First-principles data

RPBE//rev-vdW-DF2 predicts that CN(a) → C(a) + N(a) over the Al/Ir-terminated IrAl(110) facet has an activation barrier relative to the adsorbed reactant of 2.69 eV.
optB88-vdW//rev-vdW-DF2 gives surface decomposition of SiCl2F* to SiCl2* + F* on the Si termination of tetragonal-phase MoSi2(112) (remark: the same calculation in rev-vdW-DF2 missed its lab check; the saddle has no imaginary mode on a rigid slab) an activation barrier relative to the adsorbed reactant of 0.51 eV.